r2SCAN+U+rVV10 gives the (001) surface of Sr2Cu2O5 (space group Pna21) a surface formation energy of 0.9 J/m².

r2SCAN+rVV10 gives the (111) C4N4Te surface (space group #19) a surface formation energy of 0.2 J/m².

DFT-r2SCAN predicts that the (110) surface of BaIn6 (space group P4/nbm) has a surface formation energy of 0.5 J/m².

DFT-r2SCAN predicts that the (001) surface of Y3C2 (space group C2/m) has a surface formation energy of 1.2 J/m².

DFT-r2SCAN predicts that the (101) Co2La2O3Se2 surface (space group #139) has a surface formation energy of 0.8 J/m².

DFT-r2SCAN gives the (01-11) Mn3Hf surface (space group #156) a surface formation energy of 2.1 J/m².

DFT-r2SCAN gives the (21-30) surface of Zr2MnFe3 (space group P63/mmc) a surface formation energy of 2.4 J/m².

DFT-r2SCAN gives the (100) Be2Ge2As3P surface (space group #5) a surface formation energy of 1.1 J/m².